Computed values

At the vdW-DF-C09 level, Ba2CN2I2 (C2/m) shows a reciprocal of the direction-averaged inverse hole effective mass of 1.087 mₑ.
According to DFT (r2SCAN), Al3AsSb2 (I-4m2) has a CBM effective mass of 0.18 mₑ.
At the hybrid DFT (HSE06) level, SrK2SiO4 (I-42m) shows a crystallographic density Dx of 3.147 g cm⁻³, an average nearest-neighbor distance of 1.996 Å, a lattice constant a of 6.598 Å, a c of 6.253 Å and an average distance from the K site to its 4 nearest neighbors of 2.607 Å.
According to PET-OMat-S (machine-learned potential), ScAlN2 (P2/m) has a V/N of 10 A^3/atom.